First-principles data

Formula & Space group & Functional & ∂P$_{a}$/∂T at constant strain at 300 K [MPa/K] & Compressive thermal stress along b per unit temperature rise in a fixed cell at 300 K [MPa/K] & Temperature derivative of thermal pressure in the c direction at 300 K [MPa/K] \\
\hline
calcite-type InBO$_{3}$ & - & r2SCAN & 2.0 & 2.0 & 2.7 \\
tetragonal As2EuFe2 & I4/mmm & r2SCAN & 2.9 & 2.9 & 2.4 \\